Simulation summary

Task: estimate the r2SCAN+rVV10 result for the (100) surface of Y3Sn7 in Cmmm (8.7 Å film).
Answer: electronic density of states near the Fermi level (within about 0.2 eV) 0.353 states/eV per atom

Task: estimate the PBEsol result for Au3Cu in R-3m.
Answer: electronic density of states near the Fermi level (within about 0.2 eV) 0.288 states/eV per atom and avg. Fermi velocity v_F 11.85 10⁵ m/s

Q: What does vdW-DF-C09 give for As2HfNi2 (11-20) in P-3m1 (7.9 Å film)?
A: The electronic density of states near the Fermi level (within about 0.2 eV) is 0.664 states/eV per atom.

Task: estimate the LDA+SOC result for AuZr in P4/mmm.
Answer: electronic density of states near the Fermi level (within about 0.2 eV) 1.113 states/eV per atom and avg. Fermi velocity v_F 4.971 10⁵ m/s

Task: estimate the HSE06 result for the (001) surface of LaZnAl in C2/m (10.9 Å film).
Answer: electronic density of states near the Fermi level (within about 0.2 eV) 0.465 states/eV per atom

Task: estimate the r2SCAN+SOC result for the (10-10) surface of La3IrPd2Sn3 in P-62m (6.5 Å film).
Answer: electronic density of states near the Fermi level (within about 0.2 eV) 0.502 states/eV per atom

Task: estimate the r2SCAN result for MnNi2Zn (110) in Fm-3m (6.0 Å film).
Answer: electronic density of states near the Fermi level (within about 0.2 eV) 0.493 states/eV per atom and maximum local spin moment 4.032 μB

Q: What does r2SCAN give for NbNi2TiZn2 (11-20) in P-3m1 (8.5 Å film)?
A: The electronic density of states near the Fermi level (within about 0.2 eV) is 0.871 states/eV per atom.

Task: estimate the MS-B86bl result for the (100) surface of SrCuGa2Al in I-4m2 (4.2 Å film).
Answer: electronic density of states near the Fermi level (within about 0.2 eV) 0.574 states/eV per atom

Task: estimate the PBEsol result for In3Pd7 (010) in C2/m (8.2 Å film).
Answer: electronic density of states near the Fermi level (within about 0.2 eV) 0.430 states/eV per atom

Task: estimate the optB88-vdW result for In3Mg2Pd2 (100) in C2/m (4.6 Å film) (remark: doubtful).
Answer: electronic density of states near the Fermi level (within about 0.2 eV) 0.586 states/eV per atom

Q: What does PBEsol give for AgCu2Zn3 in P4/mmm?
A: The electronic density of states near the Fermi level (within about 0.2 eV) is 0.250 states/eV per atom.